At the r2SCAN meta-GGA level, the (121) surface of perovskite CdVO3 [Pnma] shows an adsorption energy of whole H2 in r2SCAN of -0.10 eV. According to r2SCAN meta-GGA, an interstitial P atom in Ga4Zn7Y3 [C2/m, No. 12] (remark: with the framework broken) has a binding energy of one added P atom of 0.00 eV. At the HSE06 hybrid DFT level, pyrochlore yttrium digermanate [Fd-3m, No. 227] shows an energy of formation of -2.71 eV per atom. At the r2SCAN meta-GGA level, the (210) surface of Heusler Co2MnSi [Fm-3m] shows a surface energy of 2.65 J/m².